Simulation summary

r²SCAN gives triclinic ordered Zn₀.₅Cd₀.₅PbP₁.₅As₀.₅ (#1) a density of electronic states g(E) within roughly 0.2 eV on either side of the Fermi level of 0.018 states/eV per atom.